Calculated properties

* Ba2CaAl2As4 (C2/m), at 300 K: r2SCAN+rVV10 lattice thermal conductivity (κ$_{l}$) along [100] 2.0 W m-1 K-1, lattice thermal conductivity along [010] 4.3 W m-1 K-1, phonon thermal conductivity parallel to c 2.0 W m-1 K-1
* tetragonal LiGdCl$_{4}$ (I4$_{1}$/a), calculated at 300 K: r2SCAN meta-GGA lattice thermal conductivity (κ$_{l}$) along [100] 1.5 W m-1 K-1, lattice thermal conductivity along [010] 1.5 W m-1 K-1, phonon thermal conductivity parallel to c 1.6 W m-1 K-1
* tetragonal AlSbO$_{4}$ (I4$_{1}$md), calculated at 600 K: r2SCAN meta-GGA κ$_{lat}$ 12 W m-1 K-1, lattice thermal conductivity κ$_{l}$ in the absence of isotopic disorder 12 W m-1 K-1, phonon thermal conductivity κ$_{ph}$ in grains of size 100 nm 8.1 W m-1 K-1, lattice component of thermal diffusivity 3.4 mm²/s, volumetric specific heat at constant volume 3.63 MJ/(m³ K), heat-capacity-weighted phonon–phonon linewidth in per cent of frequency 1.8
* tetragonal Ge (P4$_{3}$2$_{1}$2), calculated at 300 K: r2SCAN meta-GGA lattice thermal conductivity (κ$_{l}$) along [100] 19 W m-1 K-1, lattice thermal conductivity along [010] 19 W m-1 K-1, phonon thermal conductivity parallel to c 14 W m-1 K-1 [measured: Ge (Fd-3m): thermal conductivity 0.63 W/(cm K); Ge (cubic, Fd-3m): thermal conductivity 0.586 W/(cm K), or 58.6 W/(m K) (300 K)]